We ran r2SCAN on Zr_Ca in tetragonal CaCo4P2 [P4_2/mnm, #136] (1/4 substitution) and found that its mean density of states in a window of roughly ±0.4 eV centred on EF is 0.905 states/eV per atom. We ran PBEsol on Cr_W in tetragonal tungsten hemiboride [I4/mcm, #140] (1/16 substitution) and found that its mean density of states in a window of roughly ±0.4 eV centred on EF is 0.572 states/eV per atom. We ran PBEsol on a neutral C interstitial in Rh4PtGa5 [P4/mmm] (40-atom cell) and found that its mean density of states in a window of roughly ±0.4 eV centred on EF is 0.360 states/eV per atom. When Mg_Al in tetragonal aluminium [I4/mmm, #139] (1/36 substitution) is calculated with PBEsol, the mean density of states in a window of roughly ±0.4 eV centred on EF is 0.393 states/eV per atom. We ran PBEsol on Bi_Zr (next to 1 N and 3 O) in monoclinic Zr8N2O3 [C2/m, #12] (1/16 substitution) and found that its mean density of states in a window of roughly ±0.4 eV centred on EF is 0.488 states/eV per atom. When Nb5AsTe2 [Cm] (close pair) is calculated with r2SCAN+SOC, the mean density of states in a window of roughly ±0.4 eV centred on EF is 0.688 states/eV per atom. When Lu_Yb in cubic Yb4As3 [I-43d, #220] (1/16 substitution) is calculated with MS2, the mean density of states in a window of roughly ±0.4 eV centred on EF is 0.538 states/eV per atom. When Ge_Ga in cubic Mn2CoGa [F-43m, #216] (1/8 substitution) is calculated with SOGGA, the mean density of states in a window of roughly ±0.4 eV centred on EF is 1.084 states/eV per atom, the spin polarization P close to the Fermi level is -26.46 %, the total spin moment per cell is 57.65 μ_B and the maximum local spin moment is 3.143 μ_B. When Nb_V in rhombohedral Ta2V3Co [R-3m, #166] (1/12 substitution) is calculated with LDA, the mean density of states in a window of roughly ±0.4 eV centred on EF is 1.125 states/eV per atom. When V_W^0 in D019 WIr3 (24-atom simulation cell) is calculated with r2SCAN, the mean density of states in a window of roughly ±0.4 eV centred on EF is 0.513 states/eV per atom. We ran BEEF-vdW on Cl substituting for Se in rock-salt ScSe [Fm-3m] (1 in 16) and found that its mean density of states in a window of roughly ±0.4 eV centred on EF is 0.707 states/eV per atom. When Zn_Al in rhombohedral Mo3Co3Al2 [R32, #155] (1/8 substitution) is calculated with HSE06, the mean density of states in a window of roughly ±0.4 eV centred on EF is 0.580 states/eV per atom. When Si_V in A15 V3Ge [Pm-3n, #223] (1/24 substitution) is calculated with r2SCAN+SOC, the mean density of states in a window of roughly ±0.4 eV centred on EF is 0.959 states/eV per atom. When V_As^0 in rhombohedral Co3NiAs3S5 [R3, #146] (24-atom simulation cell) is calculated with r2SCAN+rVV10, the mean density of states in a window of roughly ±0.4 eV centred on EF is 0.303 states/eV per atom, the spin polarization P close to the Fermi level is 51.63 %, the total spin moment per cell is 2.995 μ_B and the maximum local spin moment is 1.206 μ_B. When monoclinic ordered ZrTa0.5Nb1.5N3 [Pm, #6] is calculated with PBEsol (remark: doubtful: it relaxed to a cell whose proportions differ from the given one's by over 8%), the mean density of states in a window of roughly ±0.4 eV centred on EF is 0.326 states/eV per atom. We ran HSE06 on Sc3TiN4 [Cmmm] and found that its mean density of states in a window of roughly ±0.4 eV centred on EF is 0.155 states/eV per atom. When Ru_Ti in AlB2-type titanium diboride [P6/mmm, #191] (1/8 substitution) is calculated with PBEsol, the mean density of states in a window of roughly ±0.4 eV centred on EF is 0.249 states/eV per atom. We ran HSE06 on cubic Ba2UCoO6 [Fm-3m, #225] (remark: doubtful) and found that its mean density of states in a window of roughly ±0.4 eV centred on EF is 0.351 states/eV per atom and its spin polarization P close to the Fermi level is -100 %. When rhombohedral BaMgPdAl [R3m, #160] is calculated with HSE06, the mean density of states in a window of roughly ±0.4 eV centred on EF is 0.576 states/eV per atom. We ran LDA on Hf3ZrBi2P2 [P3m1] and found that its mean density of states in a window of roughly ±0.4 eV centred on EF is 0.333 states/eV per atom. We ran AM05 on Ag_Au (site 4 of 4) in tetragonal Au9CuIn2 [P4/mmm, #123] (1/18 substitution) and found that its mean density of states in a window of roughly ±0.4 eV centred on EF is 0.314 states/eV per atom. When tetragonal PtPdNi2Si2 [P4mm, #99] is calculated with TASK, the mean density of states in a window of roughly ±0.4 eV centred on EF is 0.181 states/eV per atom. When trigonal Rh5Co7 [P3m1, #156] is calculated with BLYP, the mean density of states in a window of roughly ±0.4 eV centred on EF is 1.262 states/eV per atom, the spin polarization P close to the Fermi level is -11.54 % and the maximum local spin moment is 1.806 μ_B. When orthorhombic Sr4GaSi3 [Pmm2, #25] is calculated with AM05, the mean density of states in a window of roughly ±0.4 eV centred on EF is 0.419 states/eV per atom. We ran PBEsol on Ti_Hf (next to 9 Hf, 1 Pd and 4 Pt) in tetragonal Hf4PtPd [P4/mmm, #123] (6.25% Ti doping) and found that its mean density of states in a window of roughly ±0.4 eV centred on EF is 0.605 states/eV per atom. We ran PBEsol on V_Cu^0 (3-fold site) in hexagonal copper(II) sulphide (36-atom simulation cell) and found that its mean density of states in a window of roughly ±0.4 eV centred on EF is 0.390 states/eV per atom. We ran r2SCAN on CrPd2Au [P4/mmm] and found that its mean density of states in a window of roughly ±0.4 eV centred on EF is 0.856 states/eV per atom, its spin polarization P close to the Fermi level is 58.25 % and its maximum local spin moment is 3.640 μ_B. When hexagonal SrAu2In [P6_3/mmc, #194] is calculated with BEEF-vdW, the mean density of states in a window of roughly ±0.4 eV centred on EF is 0.476 states/eV per atom. When Ga_Zn in tetragonal VIr2Zn [P4/mmm, #123] (1/8 substitution) is calculated with HSE06, the mean density of states in a window of roughly ±0.4 eV centred on EF is 0.513 states/eV per atom. When tetragonal SmTl9Te6 [I4/m, #87] is calculated with PBEsol, the mean density of states in a window of roughly ±0.4 eV centred on EF is 0.750 states/eV per atom, the spin polarization P close to the Fermi level is 64.90 % and the maximum local spin moment is 5.383 μ_B. When V_Zn^0 (site 3 of 3) in orthorhombic LaZn4 [Cmcm, #63] (30-atom simulation cell) is calculated with r2SCAN, the mean density of states in a window of roughly ±0.4 eV centred on EF is 0.593 states/eV per atom. We ran r2SCAN+SOC on Zr_Sn^0 in monoclinic Zr5GaSn2 [C2/c, #15] (32-atom simulation cell) and found that its mean density of states in a window of roughly ±0.4 eV centred on EF is 0.876 states/eV per atom.